1. Ac (actinium) (Fm-3m): DFT-r2SCAN mean Bader basin volume (Ac) 46.2 Å³
2. ScNi₃Al₉ (R32): DFT-r2SCAN mean Bader basin volume (Sc) 11.7 Å³, mean Bader basin volume (Ni) 30.5 Å³, mean Bader basin volume (Al) 10.8 Å³
3. MgRhGe (P4/nmm): DFT-r2SCAN mean Bader basin volume (Mg) 6.4 Å³, mean Bader basin volume (Rh) 19.4 Å³, mean Bader basin volume (Ge) 25.0 Å³
4. Sr6RuIr2O12 (C2/m): DFT-r2SCAN mean Bader basin volume (Sr) 16.4 Å³, mean Bader basin volume (Ru) 10.0 Å³, mean Bader basin volume (Ir) 11.5 Å³, mean Bader basin volume (O) 13.2 Å³
5. Sc₂Pd₃Au₄ (C2/m): DFT-r2SCAN mean Bader basin volume (Sc) 10.1 Å³, mean Bader basin volume (Pd) 17.5 Å³, mean Bader basin volume (Au) 19.8 Å³
6. Mn₂Pt₅Cu (I4/mmm): DFT-r2SCAN mean Bader basin volume (Mn) 9.7 Å³, mean Bader basin volume (Pt) 17.2 Å³, mean Bader basin volume (Cu) 11.1 Å³
7. Hf4Ni2SbAs (Pm): DFT-r2SCAN mean Bader basin volume (Hf) 15.1 Å³, mean Bader basin volume (Ni) 18.3 Å³, mean Bader basin volume (Sb) 26.0 Å³, mean Bader basin volume (As) 22.1 Å³
8. VPd₆Au₃ (P2₁/m): DFT-r2SCAN mean Bader basin volume (V) 10.0 Å³, mean Bader basin volume (Pd) 15.6 Å³, mean Bader basin volume (Au) 17.4 Å³
9. AgCuScSe₃ (Cmcm): r2SCAN+rVV10 mean Bader basin volume (Ag) 18.9 Å³, mean Bader basin volume (Cu) 12.8 Å³, mean Bader basin volume (Sc) 10.6 Å³, mean Bader basin volume (Se) 26.4 Å³
10. Zr₃Mn₂In (P4/mmm): DFT-r2SCAN mean Bader basin volume (Zr) 18.1 Å³, mean Bader basin volume (Mn) 20.2 Å³, mean Bader basin volume (In) 25.9 Å³
11. NiPO₄ (nickel(III) phosphate) (P2₁/c): r2SCAN+U mean Bader basin volume (Ni) 9.6 Å³, mean Bader basin volume (P) 2.8 Å³, mean Bader basin volume (O) 17.4 Å³
12. K₂EuSiSe₅ (P2₁/c): r2SCAN+rVV10 mean Bader basin volume (K) 22.0 Å³, mean Bader basin volume (Eu) 20.4 Å³, mean Bader basin volume (Si) 8.3 Å³, mean Bader basin volume (Se) 35.6 Å³